Simulation summary

With optB86b-vdW on r²SCAN geometries, we obtain for Ir_i migration in Ti (space group P63/mmc, No. 194) (remark: the same calculation in r2SCAN missed its lab check) a highest saddle-point energy relative to the substitutional solute of 1.83 eV.